crystal & case & method & remark & I$_{IR}$ per cell (E ⊥ surface) [km/mol] \\
\hline
amorphous SiO$_{2}$ with 4.1 OH/nm² & band of the bend of OH bonded to Si (mixed with the Si-O stretch of OH bonded to Si; motion of the slab's own bonds; the lower in wavenumber of 2 such; one mode per cell) at the reacting site before the step O-H* + O-SiH3* → (O)2SiH2* + H2 (earlier: SiH3(NiPr2) binds at O-H and loses NiPr2 as HNiPr2), 1.5 nm² cell & GGA-PBEsol & not checked against measurements; one small patch, and a learned potential made the glass & 3.4 \\
otherwise H-covered Si(001)-2×1 & band of the antisymmetric deformation of GeH3 bonded to Ge (4 modes per cell) at the reacting site after the step Ge2H6(g) → GeH3* + GeH3* (at the two atoms of one dimer (bare Ge and bare Ge)), 2.4 nm² cell & GGA-PBEsol & not checked against measurements; the product may have lower forms & 4.5 \\
β-Si$_{3}$N$_{4}$(0001) covered with NH$_{2}$ (6.0 nm⁻²) and NH (6.0 nm⁻²) & band of the N-H stretch of hydrogen-bonded NH2 bonded to Mo and Si (one mode per cell) at the reacting site after the step Mo(CO)6 → Mo(CO)5* + CO, 1.5 nm² cell & rev-vdW-DF2 & not checked against measurements; the product may have lower forms & 44 \\